Computed values

Q: What does a collision-limit estimate on r2SCAN-D4//PBE0-D3(BJ) give for the gas-phase reaction Hf(SiMe3)(OMe)3 → Hf(OMe)3 + SiMe3 (remark: not checked against measurements)?
A: The upper-bound log10 k(p→∞) at 200 °C, with k in s⁻¹ is -7.3, the upper-bound log10 k(p→∞) at 300 °C, with k in s⁻¹ is -2.6 and the upper-bound log10 k(p→∞) at 400 °C, with k in s⁻¹ is 0.7.

Q: What does transition-state theory on r2SCAN+rVV10 give for the reaction Si-O + H2S → Si-SH + H-O of one molecule with one Si-O bond in amorphous Si42C10O64 cell representing H-free SiOC with 9 at.% C (attack at the Si of one SiO3C1 unit, 1.68 Å bond picked for low saddle-point energy, leaving O shared by 2 Si with a bridging angle of 125°) (remark: not checked against measurements; the glass is a bond-switching model; may be several orders of magnitude too high; no tunnelling or back reaction)?
A: The common logarithm of the rate constant in s⁻¹ at T = 25 °C, given a molecule neighboring the bond is -3.8 and the log10 of the rate in s⁻¹, normalized per bond, at the equilibrium gas loading for 1 bar and 25 °C is -3.8.

Task: estimate the DFT-r2SCAN result for an O atom (bonded to 3 Ga; 2.56 Å from the defect) at an O vacancy holding two H (charge +2; as one H on metal and a hydroxyl; the missing O was bonded to 3 Ga; nearest metals Ga at 1.9 Å, Ga at 2.3 Å, Ga at 2.5 Å, Ga at 2.7 Å and Ga at 2.9 Å) in amorphous Ga2O3 (a-Ga2O3) (remark: such values missed their lab check; a learned potential made the glass).
Answer: NQCC C_Q for ¹⁷O 5.18 MHz and electric field gradient asymmetry parameter 0.41

Task: estimate the DFT-HSE06 result for interstitial Si near the interface of Si4O5N2 on Si(001) (1.6 Å into the Si from interface 1, bonded to 1 N + 1 O + 1 Si at charge +2, bonded to 2 Si at charge -1) (remark: one site in one model; one charge is only metastable; the defect moves or rebonds away from this site; its depth differs with its charge; this method missed its lab check).
Answer: thermodynamic charge-state transition energy (+2/0) from the top of the silicon valence band -0.14 eV, trap level depth E_c − E_t for the +2/0 transition, relative to E_c of silicon 1.27 eV, (+2/0) charge transition level above the VBM of amorphous Si4O5N2 2.35 eV, CTL (+2/0) depth below the a-Si4O5N2 CBM 3.65 eV, thermodynamic charge-state transition energy (0/-1) from the top of the silicon valence band 2.07 eV and trap level depth E_c − E_t for the 0/-1 transition, relative to E_c of silicon -0.95 eV

Q: What does r2SCAN+rVV10 give for the etch step (*O)2SiF2 + HCl(g) → (*O)SiClF2 + *OH (HCl breaking the Si-O back bond; once the site has reacted with 1 HF) on non-crystalline SiO2 with free OH at an areal density of 1.4 nm⁻² (Si site with initial bond lengths Si-F 1.58, 1.58 Å and Si-O 1.59, 1.61 Å, breaking the 1.59 Å bond, 1.45 nm² cell) (remark: this method missed its lab check on barriers; one patch of a glass that a learned potential made; one site of one small amorphous model; the surface is metastable, as it has a lower form)?
A: The E_a (from the adsorbed state) is 1.31 eV, the transition-state energy relative to the separated reactants is 0.92 eV, the reverse barrier is 0.71 eV and the overall activation energy (maximum energy increase from any state to any subsequent state) is 1.31 eV.

Task: estimate the LAK ΔSCF on r2SCAN geometries result for a Zr atom (bonded to 5 O at 2.06 to 2.33 Å and 2 N at 2.09 to 2.73 Å; bonded to the added N; 2.7 Å into the amorphous ZrO2 from the electrode's outer plane) at N on O's site (2.0 Å into the amorphous ZrO2 from the electrode's outer plane) in a stack of amorphous ZrO2 between TiN(001) electrodes with 5.2 more O per nm² (remark: atoms' shifts narrowly missed their lab check; one small model of the interface; without the defect, a final state screened by an electron from the metal, up to 1 eV under the poorly screened one).
Answer: defect-induced shift in the Zr 3d binding energy of the same atom -0.42 eV

Q: What does rev-vdW-DF2 give for an ordered monolayer of the phosphonic acid C12H11O3P (R-PO(OH)2 → RPO3H* + ½ H2, R = biphenyl-4-yl) on pristine Ta(110) (4.35 × 10¹⁴ molecules/cm², 2 per cell) (remark: this kind of calculation missed its lab check; such tilts were far too large)?
A: The mean polar angle of the tail axes w.r.t. the surface normal is 5 deg.

Q: What does HSE06-D3(BJ)//r2SCAN+rVV10 give for the etch step (*Si)(*SiH)2SiH + F2(g) → (*Si)(*SiH)SiHF + *SiHF (F2 breaking the Si-Si chain bond) on hydrogen-terminated silicon (110) with one Si-H bond per top-layer atom (lateral cell size: 1.25 nm²) (remark: not checked against measurements; the molecule's second half may instead land elsewhere or escape)?
A: The product energy relative to the separated reactants is -6.66 eV.

Q: What does r2SCAN+rVV10 give for the removal of one surface atom as GeF4(g) on initially adsorbate-free p(2×2) buckled-dimer Si0.5Ge0.5(100), bearing 13.1 adsorbed F atoms per nm² (in-plane supercell area: 1.23 nm2) (remark: not checked against measurements; a rebuilt layer, which a real surface needn't reach; an upper bound; one random arrangement of the alloy)?
A: The removal energy of the most easily removed site found, with surface species providing any ligands is 6.12 eV.

Task: estimate the HSE06 ΔSCF result for an O atom (bonded to 1 O at 1.46 Å and 2 Al at 1.87 to 1.90 Å; bonded to the added O; 3.4 Å into the amorphous Al2O3 from the interface) at interstitial O (charge 0; 2.9 Å into the amorphous Al2O3 from the interface) in a stack of bilayer of a-Al2O3 on top of a-InGa3Zn2O8 (remark: atoms' shifts narrowly missed their lab check; one small model of the interface; includes a wider rearrangement of the stack).
Answer: defect-induced shift in the O 1s binding energy of the same atom 2.68 eV

Task: estimate the DFT-r2SCAN result for an O atom (bonded to 3 In; to 4 In without the defect; 3.27 Å from the defect) at interstitial H (charge -1; as a hydroxyl; nearest metals Zn at 2.3 Å, Zn at 2.5 Å, In at 2.8 Å, Zn at 3.3 Å and In at 3.3 Å) in a-InZnO (In:Zn = 1:1) (remark: such values missed their lab check; a learned potential made the glass; it may ionize in a larger cell; metals trap two of the electrons, and in HSE06 such forms are almost never as stable as charge +1).
Answer: NQCC C_Q for ¹⁷O 4.42 MHz and electric field gradient asymmetry parameter 0.50

Q: What does DFT-PBEsol give for the band of the C-H stretch of CH3 bonded to C (the lower in wavenumber of 2 such; 2 modes per cell) at the reacting site after the step SiH3(NiPr2) → SiH3* + NiPr2* on bare Ru(0001) surface (slab model with a cell area of 1.0 nm²) (remark: not checked against measurements; the product may have lower forms)?
A: The integrated IR absorption intensity per cell, polarised along the surface normal is 13 km/mol.

Q: What does rev-vdW-DF2 give for SiH2CH3 adsorbed on Co/Si-terminated CoSi(100) precovered with 3.4 CO per nm² (1.17 nm² cell)?
A: The closest Si(ads)–Co(surf) contact is 2.31 Å, the shortest adsorbate-surface Si-Si bond length is 2.69 Å, the closest H(ads)–Co(surf) contact is 1.58 Å, the C–H bond distance in the adsorbate is 1.10 Å, the C–Si bond distance in the adsorbate is 1.89 Å and the max. Si-H bond length (adsorbate) is 1.74 Å.

Task: estimate the r2SCAN with HSE06 band edges result for a Si interstitial in ordered inverse spinel zinc orthostannate [#91] (Δμ_i = 0 for all elements, relative to the elemental phases) (remark: a lower state may be missing; the guest may have taken a host atom's site; an unsure finite-size correction; not checked against measurements).
Answer: energy of defect formation with the Fermi level at the gap centre -3.76 eV and q minimizing the formation energy E_f(q) at E_F = E_g/2 above the VBM 4 e

Q: What does r2SCAN+rVV10 give for the band of the antisymmetric N-H stretch of NH2 bonded to Hf (the lower in wavenumber of 2 such; one mode per cell) at the reacting site before the step N-HfCl(NH2)2* + NH3 → N-Hf(NH2)3* + HCl (earlier: HfCl4 binds at N-H and loses Cl as HCl, then NH3 replaces the grafted group's Cl with NH2, releasing HCl (twice)) on β-Si3N4(0001) with NH2 and NH coverages of 6.0 and 6.0 nm⁻² (slab model with a cell area of 1.5 nm²) (remark: not checked against measurements)?
A: The integrated IR absorption intensity per cell, polarised along the surface normal is 0.1 km/mol.

Q: What does DFT-HSE06 give for a defect pair of a substitutional Zr impurity at the Al site and a substitutional Be impurity at the Al site in aluminum nitride (energetically preferred configuration in each charge state) (remark: not checked against measurements)?
A: The Fermi level above E_V at which the stable charge state changes between 0 and -1, for a hydrostatic volume change of -1.5% is 5.035 eV, the Fermi level above E_V at which the stable charge state changes between 0 and -1, for a hydrostatic volume change of +1.5% is 4.962 eV, the (0/-1) charge transition level above the VBM at -2% biaxial strain in the (001) plane is 5.278 eV, the (0/-1) charge transition level above the VBM at +2% biaxial strain in the (001) plane is 4.723 eV, the CTL (0/-1) from the valence band edge at -1% strain, [100] uniaxial loading, most favourable orientation is 5.027 eV and the CTL (0/-1) from the valence band edge at +1% strain, [100] uniaxial loading, most favourable orientation is 4.933 eV.

Q: What does r2SCAN+rVV10//rev-vdW-DF2 give for the surface reaction Pt(cyclo[CCHCHCHCH])_ads → Pt_ads + cyclo[CCHCHCHCH]_ads on Pt(111) (remark: this method puts whole depositions too far uphill; an adsorbate's ring lies on the surface, and has nearly left its metal)?
A: The reaction energy relative to isolated adsorbed species, without coadsorbate interactions is 0.54 eV.

Task: estimate the rev-vdW-DF2 result for the reaction cyclo[C(CH3)CH2CH2CH2CH]* → cyclo[C(CH3)CH2CH2CHCH]* + H* on Si-terminated ZrSi2(021) (axes c < a < b) (remark: not checked against measurements).
Answer: reaction energy relative to isolated adsorbed species, without coadsorbate interactions -0.18 eV

Q: What does RPBE give for an ordered alloy with Mn on 1 of 16 W sites in W [Im-3m] (neutral W15Mn cell of symmetry Pm-3m, in tension along [100], other stresses relaxed) (remark: not checked against measurements; earlier instabilities weren't tested)?
A: The ideal tensile strength (first maximum of the true stress) is 24.8 GPa, the engineering strain at the peak of the tensile stress–strain curve is 15 % and the change in ideal tensile strength relative to the pure host is -9.6 %.

Q: What does DFT-r2SCAN give for niobium at the coincidence-lattice interface of ruthenium (0001) with the titanium-terminated (111) face of TiN (1 solute per 1.01 nm², 16:13 surface unit cell match, twist angle 13.9°, TiN strain 0.3% and 0.3%) (remark: not checked against measurements; an idealized interface, with no sites tried inside the TiN; the conductor would break within itself first)?
A: The solute segregation energy to the free TiN fracture surface relative to a substitutional site in bulk Ru (negative if bound) is 1.90 eV.

Task: estimate the PBEsol on rescaled r2SCAN geometries result for a free-standing 0.52 nm thick (0001) film of Pd2Al3 [P-3m1] (5 atomic layers, both faces Al-terminated and cut 1.02 Å above the next Pd layer) (remark: this method missed its lab check on elements' work functions).
Answer: work function Φ 4.44 eV

Task: estimate the r2SCAN+rVV10 result for a neutral N atom on Ge's site in Ge(001)-(2×1):Cl (1.28 nm² simulation cell).
Answer: average N-host bond distance d_avg (surface atomic layer) 2.12 Å, mean nearest-neighbour N–host distance in the third atomic layer, below a dimer row 2.09 Å, average length of the N–host bonds in the fourth atomic layer, directly beneath a dimer row 2.09 Å, average N–host bond length for N in the sixth atomic layer 2.12 Å, average N–host bond length, ninth atomic layer 2.13 Å and average length of the N–host bonds at a top-layer site lacking its Cl 1.92 Å

Task: estimate the DFT-r2SCAN result for a defect pair of a substitutional Si impurity at the Ga site and a substitutional Mn impurity at the Ga site in gallium nitride (charge 0, Cs symmetry, local vibrational mode: the 7th highest of 8, in a phonon gap) (remark: its lab check passed, but had no case like this).
Answer: harmonic vibrational frequency shift on substituting ³⁰Si for the defect's ²⁸Si -5.9 cm^-1

Task: estimate the DFT-r2SCAN result for Os migration by the vacancy mechanism in Mo [Im-3m] (on Mo's site, paired with a vacancy of Mo).
Answer: Q_B(Os, TS) from Bader charge analysis -0.93 e, Os magnetic moment at the saddle point 0 μ_B, V_rel (saddle point) -7.5 Å³ and shortest Os-Mo interatomic distance at the saddle point 2.64 Å

Q: What does rev-vdW-DF2 give for interstitial Zr inside the layer in free-standing monolayer ZrNCl (β) (remark: the same atoms are lower as another defect; such values missed their lab check)?
A: The trap level E_t − E_v (+1/0) is 1.33 eV, the trap depth E_c − E_t (+1/0) is 0.58 eV and the vacuum-aligned ε(+1/0) is -5.55 eV.

Task: estimate the r2SCAN+rVV10 result for the reaction OH* + N2H4 → NHNH2* + H2O (surface group's replacement) on (-111) surface of monoclinic HfO2, hydroxylated with 2.3 terminal and 2.3 bridging OH per nm² (computational cell spanning 1.31 nm^2).
Answer: zero-point vibrational energy (ZPVE) correction to the barrier from the adsorbed state -0.09 eV, zero-point vibrational energy (ZPVE) correction to the transition state energy with respect to the isolated reactants 0.02 eV, ΔZPE_ads (pre-reaction state) 0.11 eV and ZPE correction to the reaction energy from separated reactants to separated products -0.03 eV

Q: What does DFT-PBEsol give for Ru on the Co sublattice at the Σ3 (112)[1-10] symmetric tilt GB of CaF2-type CoSi2 (1 solute atom per 1.04 nm²) (remark: not checked against measurements; the fracture surfaces are metastable)?
A: The ΔW_sep per solute atom (Rice-Wang), as-cleaved solute site, negative for embrittlement is 0.51 eV.

Q: What does LAK on r2SCAN geometries give for a Zn atom (neighbours O at 2.05, 2.05, 2.06 and 2.37 Å; H at 1.68 Å; nearest metal Ga at 2.92 Å; 1.68 Å from the defect) at an O vacancy holding one H (charge 0; as H on metal; the missing O was bonded to 1 In, 1 Ga and 1 Zn; nearest metals Ga at 1.8 Å, Zn at 2.2 Å, In at 2.5 Å, Zn at 3.2 Å and Ga at 3.2 Å) in amorphous In-Ga-Zn oxide (In:Ga:Zn = 1:2:1) (remark: a learned potential made the glass; this form is never the stable one in HSE06)?
A: The s-projected atomic spin population (PAW sphere) is 0.010 electrons, the atomic p spin population (PAW sphere) is 0.009 electrons and the d-orbital spin population in the atom's PAW sphere is 0.002 electrons.

Task: estimate the optB88-vdW//rev-vdW-DF2 result for the reaction Cu(Cp)* → Cu* + (Cp)* on Cu(111) (remark: the same calculation in rev-vdW-DF2 missed its lab check).
Answer: activation barrier relative to the adsorbed reactant 0.52 eV

Task: estimate the ωB97X-D3(BJ) result for gaseous ZrPh(OMe)3 (name: trimethoxo(phenyl)zirconium).
Answer: zero-point energy correction 5.860 eV

Q: What does DFT-r2SCAN give for an In atom (bonded to 5 O; to 6 O without the defect; 3.13 Å from the defect) at an O vacancy holding two H (charge +2; as one H on metal and a hydroxyl; the missing O was bonded to 4 In; nearest metals In at 2.2 Å, In at 2.2 Å, In at 2.2 Å, In at 2.7 Å and In at 3.8 Å) in amorphous In-Ga oxide (In:Ga = 3:1) (remark: such values missed their lab check, which had only other elements; a learned potential made the glass)?
A: The ¹¹⁵In quadrupolar coupling constant C_Q is -285 MHz and the electric field gradient asymmetry parameter is 0.85.

Q: What does DFT-r2SCAN give for a substitutional Rh impurity at the C site in cubic titanium carbide [#225] (element-rich limits at μ_i = μ_i(pure element) or where a vacancy formation energy reaches zero, other compounds neglected) (remark: not checked against measurements)?
A: The solution energy of Rh under Ti-rich conditions, relative to bulk Rh is 4.28 eV and the solution energy of Rh under C-rich conditions, relative to bulk Rh is 5.08 eV.